DFT results

Task: estimate the DFT (r2SCAN) result for an intermetallic CaTl3(311) slab (Pm-3m) (7.2 Å film).
Answer: density of states within about 0.2 eV of the Fermi level 0.596 states/eV per atom

Q: What does rev-vdW-DF2 give for a substitutional In impurity at the Pd site (site 2 of 3) in rhodium palladium telluride (RhPd3Te6) (R3) (1 in 12) (remark: doubtful)?
A: The density of states within about 0.4 eV of the Fermi level is 0.509 states/eV per atom.

Q: What does r2SCAN+SOC give for the (110) surface of La3Ag4Sn2Ge2 (C2/m) (12.9 Å film) (remark: doubtful: it includes the strain energy of another functional's geometry)?
A: The surface energy is 1.06 J/m2.

Q: What does r2SCAN+D3(BJ) give for a free-standing 2D crystal of hafnium zirconium titanium telluride (Hf2ZrTiTe8) (C2/m) (1 layer) (remark: doubtful)?
A: The work function is 4.88 eV.